| crystal | symmetry | system | theory | remark | result |
|---|---|---|---|---|---|
| hexagonal tantalum diboride | P6/mmm | Cl at a vacancy trap on the B sublattice, Cl coordinated by 1 B, vacancy formation energy included, Cl referenced to gas-phase Cl2 and removed B to elemental B | DFT (r2SCAN) | not checked against measurements; the real crystal is probably full of vacancies, unlike this ideal one | energy of solution ΔE_sol (ZPE not included) 8.14 eV; ZPE-corrected solution energy 8.18 eV |
| ZB indium monoarsenide | - | nickel interstitial | DD-RSH-CAM | a lower state may be missing; spin-orbit coupling matters here, and is left out; less sure for a partly filled d or f shell; this method missed its lab check | (2+/+) CTL above the VBM 0.33 eV; (2+/+) CTL below the CBM 0.21 eV |
| amorphous indium gallium zinc oxide with an atomic ratio of In:Ga:Zn = 5:1:3 | - | O atom (bonded to 2 In and 1 Zn; to 2 In and 2 Zn without the defect; 3.09 Å from the defect) at an O vacancy (charge +2; the missing O was bonded to 2 In and 2 Zn; nearest metals In at 2.3 Å, In at 2.5 Å, Zn at 2.5 Å, Zn at 2.7 Å and Zn at 2.8 Å) | LAK on r2SCAN geometries | such values missed their lab check; a learned potential made the glass; includes a lasting rearrangement of the glass | ¹⁷O QCC (C_Q) 3.83 MHz |
| (0001) face of beta-Si3N4 carrying 6.0 NH2 sites and 6.0 NH sites per nm² | - | band of the symmetric N-C stretch of CH3 bonded to N (3 modes per cell) at the reacting site after the step N-H* + Hf(NMe2)4 → N-Hf(NMe2)3* + HNMe2, computational cell 1.5 nm² in area | r2SCAN+rVV10 | the product may have lower forms | ⟨d⟩ of the stretching bonds 1.449 Å; axial component of the bond's Cartesian interatomic force constant 19.8 eV/Å²; weight of the assigned motion in the band 68 % |
| an extra Co atom in amorphous SiOₓ with x = 1.75 | - | charge 0, mean over cells | DFT (r2SCAN) | the glass is a bond-switching model | total spin magnetic moment at the initial NEB endpoint 1 Bohr magnetons; distance from Co to its nearest atom at the start of migration 2.05 Å; E_strain(IS) of the amorphous host, migration 1.86 eV |
| (SH + H)/Ge(100)-(2×1) with one pair on every dimer and all pairs oriented alike along the row | - | band of the antisymmetric N-C stretch of CH3 bonded to N (3 modes per cell) at the reacting site after the step S-H* + Hf(NMe2)4 → S-Hf(NMe2)3* + HNMe2, computational cell 1.3 nm² in area | DFT-PBEsol | not checked against measurements; the product may have lower forms | infrared band strength per cell for out-of-plane polarisation 15 km/mol |
| the gas-phase protolysis SiH(CH3)3 + CH3SH → Si(CH3)3(SCH3) + H2 | - | - | transition-state theory with Eckart tunneling on PBE0-D3(BJ)//ωB97X-D3(BJ) | the same calculation in ωB97M-V missed its lab check on rates | log10(k_∞/cm³ molecule⁻¹ s⁻¹) at 100 °C -37.3; log10(k_∞/cm³ molecule⁻¹ s⁻¹) at 200 °C -32.5; log10(k_∞/cm³ molecule⁻¹ s⁻¹) at 300 °C -29.3; log10(k_∞/cm³ molecule⁻¹ s⁻¹) at 400 °C -27.0 |
| amorphous oxide of Ga and Zn in the atomic ratio 2:1 | - | Ga atom (bonded to 4 O at 1.80 to 1.88 Å) (the lower in coupling of 2 such), sample 4, generated by quenching, no defect introduced | DFT (r2SCAN) | such values missed their lab check; a learned potential made the glass | ⁷¹Ga QCC (C_Q) -10.6 MHz; EFG asymmetry parameter η 0.18 |